| Crystal | Space group | Case | Method | Remark | Result |
|---|---|---|---|---|---|
| a single Hf adatom at an A step (with a square microfacet) of Co(0001) | - | - | r2SCAN+rVV10 | - | energy change for attachment to the step from the lower terrace, relative to the terrace site -0.676 eV |
| HF₂⁻-mediated Ta–O bond scission in the Ta₂O₅ model cluster TaO(OH)₂-OTaO(OH)₂ in water | - | plus 4 explicit H2O, etchant conc. 1 M, route beginning with attachment of the incoming group to the metal | ωB97M-V/SMD//B3LYP-D4 | this method missed its lab check; the metal has fewer neighbors than in many solids, so may react far more easily than its film; the metal may hold too few waters; ωB97M-V's barriers on metals are below measured ones; forms with a further bridge, which can be much lower, were left out | largest free energy barrier at 25 °C measured from the reactants or any preceding minimum 60.0 kJ/mol; log10 of the per-bond transition state theory rate in s⁻¹ at 25 °C in 1 M etchant 2.3 |
| Ir substituting for one Mo atom at a depth of 4.6 Å in Si-terminated hexagonal MoSi₂(101̄1) | - | - | rev-vdW-DF2 | - | vertical offset of Ir above the highest atoms of the clean substrate -4.64 Å; shift of Ir from its lattice site 0.10 Å; shortest Ir–Si distance 2.56 Å; shortest Ir–Mo distance 3.10 Å; QTAIM charge of Ir -1.15 e; maximal displacement magnitude among host atoms 0.13 Å |
| amorphous Ga-Zn oxide (Ga:Zn = 5:1) | - | O atom (bonded to 3 Ga; 2.87 Å from the defect) at an O vacancy (charge 0; the missing O was bonded to 3 Ga; nearest metals Ga at 1.5 Å, Ga at 1.6 Å, Ga at 2.2 Å, Ga at 3.1 Å and Zn at 3.5 Å) | r2SCAN | such values missed their lab check; a learned potential made the glass | ¹⁷O quadrupolar coupling constant C_Q 5.38 MHz; asymmetry parameter of the nuclear quadrupole interaction 0.40 |
| amorphous In-Ga-Zn-O (In:Ga:Zn = 1:4:1) | - | In atom (bonded to 5 O at 2.05 to 2.44 Å), melt-quench model no. 7, without defects | LAK on r2SCAN geometries | such values missed their lab check, which had only other elements; a learned potential made the glass | indium-115 quadrupolar coupling C_Q -289 MHz |
| wurtzite aluminum nitride | - | C substituting for N, q = +5, C displaced from the lattice site on relaxation, similar to a vacancy–interstitial complex | HSE06 | - | distance r(C–N) to the nearest N (counting atoms neighbouring C or its initial position) 1.19 Å; distance r(C–Al) to the nearest Al (counting atoms neighbouring C or its initial position) 2.02 Å; d(C–Al) for the 2nd closest Al neighboring C or its starting site 2.41 Å; C–Al distance (3rd to 4th nearest Al among the neighbors of C and of its initial site) 3.07 Å; carbon–aluminum separation for the 5th closest Al in the combined coordination environment of C and its unrelaxed site 4.29 Å |
| tetragonal (P42/nmc) HfO2 with Y on 6.25% of the cation sites and H on 3.12% of the anion sites | - | stress-free, one quasi-random Hf30Y2O62H2 cell | PBEsol | the same calculation in r2SCAN+rVV10 missed its lab check | total energy difference with respect to the polar Pca2_1 polymorph 58.5 meV per formula unit |
| MgO | Fm-3m | Sc on Mg's site next to Ti on Mg's site, charge 0, spin 3/2, about C2v symmetry, nucleus: O with 4 Mg at 2.01 to 2.14 Å, 1 Sc at 2.12 Å and 1 Ti at 2.17 Å, 2.17 Å from the atom with the most spin, mean of 2 alike | HSE06 | - | smallest-magnitude principal value of the ¹⁷O hyperfine tensor -1.29 MHz; intermediate-magnitude principal value of the ¹⁷O hyperfine tensor 1.56 MHz; ¹⁷O HFC principal value Aii (greatest in magnitude) 5.32 MHz; A_iso^core(¹⁷O) 0.88 MHz |
| H:Si(100)-2×1 with both atoms of every dimer singly terminated | - | reaction Si-H* + Al(NMe2)3 → Si-Al(NMe2)2* + HNMe2 (ligand exchange on a hydrogen-ended surface), periodic cell with a 1.18 nm² cross section | HSE06-D3(BJ)//r2SCAN+rVV10 | its k-points omit Γ, so the gap may be too wide | energy of the slab's lowest unoccupied state relative to the vacuum level after reaction and removal of any gas-phase product -3.05 eV |
| first transition state in the aqueous cleavage of the Ge-Ge bond of Ge(GeH3)2(OH)-GeH3 (a cluster model of germanium) by HF2⁻ with NH4⁺ | - | 3 further explicit waters, etchant at 1 mol/L, its parts already together, direct path with no adduct; at this point: Ge-F forms, Ge-Ge breaks and H transfer | B3LYP-D4/C-PCM | - | Ge–Ge(leaving group) distance 3.767 Å; imag. freq. (abs. value) 37 cm⁻¹; Ge-F distance (forming bond) 1.834 Å; angle of the bond being formed to the leaving-group bond 156 degrees |
| solid Cd2(C12H28NP2Se2)2(Me)2 (C12H28NP2Se2 has SMILES CC(C)P(=[Se])(N=P([Se-])(C(C)C)C(C)C)C(C)C) | - | molecular solid, P1̄, 1 f.u. per primitive cell | PBE0-D4//rev-vdW-DF2 | the same calculation in rev-vdW-DF2 missed its lab check on differences between like compounds; melting and decomposition are ignored; this method overstates metal-organics' vapor pressures, on average over tenfold | log10 of the vapor pressure in Pa at 25 °C -5.2; log10 of the vapor pressure in Pa at 150 °C 1.6; log10 of the vapor pressure in Pa at 200 °C 3.4; log10 of the vapor pressure in Pa at 250 °C 4.7; sublimation temperature at 1 Torr vapor pressure 436 K |
| hexagonal lanthanum(III) oxide | - | N substituting for O paired with a missing O atom, charge 0, spin 1/2, on the O site with 6 La at a mean 2.73 Å and the O site with 4 La at a mean 2.39 Å, about Cs symmetry, nucleus: La with 6 O at 2.36 to 2.85 Å and 1 N at 2.41 Å, 5.49 Å from the atom with the most spin | r2SCAN on HSE06 geometries | - | integrated spin magnetization in the atom's Voronoi volume 0.002 electrons |
| amorphous In-Ga-Zn-O (In:Ga:Zn = 3:2:1) | - | Zn atom (bonded to 6 O; to 5 O without the defect; 3.01 Å from the defect) at interstitial H (charge -1; as a hydroxyl; nearest metals Zn at 2.4 Å, Zn at 2.6 Å, Ga at 2.7 Å, In at 2.7 Å and In at 3.0 Å) | r2SCAN | such values missed their lab check; a learned potential made the glass; metals trap two of the electrons, and in HSE06 such forms are almost never as stable as charge +1; includes a lasting rearrangement of the glass | zinc-67 quadrupolar coupling C_Q 13.4 MHz; asymmetry parameter of the nuclear quadrupole interaction 0.67 |
| (101)-oriented alpha-cristobalite SiO₂ with 4.9 Q3 Si-OH surface sites per nm² | - | band of the Si-O stretch of OH bonded to Si (2 modes per cell) at the reacting site before the step Hf-O-H* + SiCl4 → Hf-O-SiCl3* + HCl (earlier: HfCl4 binds at O-H and loses Cl as HCl, then H2O replaces the grafted group's Cl with OH, releasing HCl (three times)), lateral cell size 1.6 nm² | PBEsol | - | average interatomic distance in the bonds that stretch 1.623 Å |
| AlTa₂C | P6₃/mmc | fluorine trapped by the tantalum vacancy, F coordination: 3 Al + 1 Ta, incl. E_f of the Ta vacancy, μ_F from F₂(g), μ_Ta from elemental Ta | r2SCAN+rVV10 on rescaled r2SCAN geometries | not checked against measurements | energy of solution ΔE_sol (ZPE not included) 0.07 eV; energy of solution corrected for zero-point vibrations using r2SCAN frequencies 0.09 eV |
| the reaction cyclo[C(CH3)(SiH)CHCHCHCH]* → cyclo[C(CH3)(Si)CHCHCHCH]* + H* on Si-terminated ZrSi2(021) (axes c < a < b) | - | - | harmonic transition-state theory on r2SCAN+rVV10//rev-vdW-DF2 | the same calculation in rev-vdW-DF2 missed its lab check on barriers | log10 of the forward rate constant in s⁻¹ at 200 °C 10.9; log10 of the forward rate constant in s⁻¹ at 300 °C 11.7; log10 of the forward rate constant in s⁻¹ at 400 °C 12.2; log10 of the site-normalized backward rate constant in s⁻¹ at unit coverages, 300 °C 4.8 |